Calculated properties

formula & case & theory & remark & mean strain normal to the load axis [%] \\
\hline
ilmenite-type MnNiO3 & uniaxial [1-100] strain of +3% & DFT-PBE & not the ground state & -0.938 \\
chalcopyrite BeGeP2 & uniaxial [001] strain of +1.5% & DFT-PBEsol & - & -0.394 \\